Q: What does DFT (r2SCAN) give for BaSn [Cmcm, no. 63]?
A: The percentage change in lattice constant a for a volume change of 1% is 0.28, the percent change in lattice parameter b per 1% change in volume is 0.38 and the percentage change in lattice constant c for a volume change of 1% is 0.35.

Task: estimate the r2SCAN+rVV10 result for Ca2N [R-3m].
Answer: percentage change in lattice constant a for a volume change of 1% 0.23 and percentage change in lattice constant c for a volume change of 1% 0.54

Task: estimate the DFT (r2SCAN) result for Ag3SbS4 [I-42m].
Answer: percentage change in lattice constant a for a volume change of 1% 0.34 and percentage change in lattice constant c for a volume change of 1% 0.31

Q: What does DFT (r2SCAN) give for Sc₂RuSi₂ [C2/m, no. 12]?
A: The percentage change in lattice constant a for a volume change of 1% is 0.39, the percent change in lattice parameter b per 1% change in volume is 0.29 and the percentage change in lattice constant c for a volume change of 1% is 0.35.

Q: What does DFT (r2SCAN) give for CrSb2 [Pnnm]?
A: The percentage change in lattice constant a for a volume change of 1% is 0.29, the percent change in lattice parameter b per 1% change in volume is 0.32 and the percentage change in lattice constant c for a volume change of 1% is 0.38.

Task: estimate the DFT (r2SCAN) result for ScFe₆Ga₆ [Immm, no. 71].
Answer: percentage change in lattice constant a for a volume change of 1% 0.33, percent change in lattice parameter b per 1% change in volume 0.35 and percentage change in lattice constant c for a volume change of 1% 0.32

Task: estimate the r2SCAN+rVV10 result for MgZn₃Te₄ [I-42m, no. 121].
Answer: percentage change in lattice constant a for a volume change of 1% 0.34 and percentage change in lattice constant c for a volume change of 1% 0.33

Q: What does DFT (r2SCAN) give for YIr₃B₂ [P6/mmm, no. 191]?
A: The percentage change in lattice constant a for a volume change of 1% is 0.30 and the percentage change in lattice constant c for a volume change of 1% is 0.41.

Q: What does DFT (r2SCAN) give for YRh2PtB [P4/mmm]?
A: The percentage change in lattice constant a for a volume change of 1% is 0.35 and the percentage change in lattice constant c for a volume change of 1% is 0.31.

Task: estimate the DFT (r2SCAN) result for BaZnPF [P4/nmm, no. 129].
Answer: percentage change in lattice constant a for a volume change of 1% 0.30 and percentage change in lattice constant c for a volume change of 1% 0.40

Q: What does DFT (r2SCAN) give for Tb₂Co₂I [P6₃/mmc, no. 194]?
A: The percentage change in lattice constant a for a volume change of 1% is 0.28 and the percentage change in lattice constant c for a volume change of 1% is 0.43.

Q: What does DFT (r2SCAN) give for Sr₂Bi₂Ti₂OF₂ [I4/mmm, no. 139] (remark: In frozen waves, with the same functional and other k-points, the mode nearest to the one at 444 cm⁻¹ lies at 464, so that frequency is doubtful)?
A: The percentage change in lattice constant a for a volume change of 1% is 0.19 and the percentage change in lattice constant c for a volume change of 1% is 0.61.

Task: estimate the DFT (r2SCAN) result for AgBiSCl₂ [Cmcm, no. 63].
Answer: percentage change in lattice constant a for a volume change of 1% 0.34, percent change in lattice parameter b per 1% change in volume 0.62 and percentage change in lattice constant c for a volume change of 1% 0.04

Task: estimate the r2SCAN+U result for 2H-BaMnO3 [P63/mmc].
Answer: percentage change in lattice constant a for a volume change of 1% 0.37 and percentage change in lattice constant c for a volume change of 1% 0.26

Q: What does DFT (r2SCAN) give for beta-silver metavanadate [Cm, no. 8]?
A: The percentage change in lattice constant a for a volume change of 1% is 0.69, the percent change in lattice parameter b per 1% change in volume is -0.02 and the percentage change in lattice constant c for a volume change of 1% is 0.38.

Q: What does DFT (r2SCAN) give for EuIrGe₂ [Cmcm, no. 63]?
A: The percentage change in lattice constant a for a volume change of 1% is 0.44, the percent change in lattice parameter b per 1% change in volume is 0.18 and the percentage change in lattice constant c for a volume change of 1% is 0.38.

Q: What does DFT (r2SCAN) give for Ti₅Ge₃ [P6₃/mcm, no. 193]?
A: The percentage change in lattice constant a for a volume change of 1% is 0.30 and the percentage change in lattice constant c for a volume change of 1% is 0.39.

Task: estimate the r2SCAN+U result for hexavanadium tridecaoxide (V₆O₁₃) [C2/m, no. 12] (remark: In frozen waves, with the same functional and other k-points, the mode nearest to the one at 219i cm⁻¹ lies at 199i, so that frequency is doubtful).
Answer: percentage change in lattice constant a for a volume change of 1% 0.32, percent change in lattice parameter b per 1% change in volume 0.24 and percentage change in lattice constant c for a volume change of 1% 0.45

Task: estimate the DFT (r2SCAN) result for MnCo₆Al₅ [Cmmm, no. 65].
Answer: percentage change in lattice constant a for a volume change of 1% 0.35, percent change in lattice parameter b per 1% change in volume 0.35 and percentage change in lattice constant c for a volume change of 1% 0.30

Task: estimate the DFT (r2SCAN) result for CaCu₄Al₈ [I4/mmm, no. 139].
Answer: percentage change in lattice constant a for a volume change of 1% 0.34 and percentage change in lattice constant c for a volume change of 1% 0.32

Q: What does DFT (r2SCAN) give for strontium metaphosphate (SrP₂O₆) [P2₁/c, no. 14]?
A: The percentage change in lattice constant a for a volume change of 1% is 0.27, the percent change in lattice parameter b per 1% change in volume is 0.39 and the percentage change in lattice constant c for a volume change of 1% is 0.34.

Task: estimate the DFT (r2SCAN) result for hafnium tin carbide MAX phase.
Answer: percentage change in lattice constant a for a volume change of 1% 0.37 and percentage change in lattice constant c for a volume change of 1% 0.26

Task: estimate the DFT (r2SCAN) result for lanthanum nickel borocarbide (LaNi₂B₂C) [I4/mmm, no. 139].
Answer: percentage change in lattice constant a for a volume change of 1% 0.31 and percentage change in lattice constant c for a volume change of 1% 0.38

Task: estimate the r2SCAN+rVV10 result for wurtzite cadmium telluride.
Answer: percentage change in lattice constant a for a volume change of 1% 0.35 and percentage change in lattice constant c for a volume change of 1% 0.30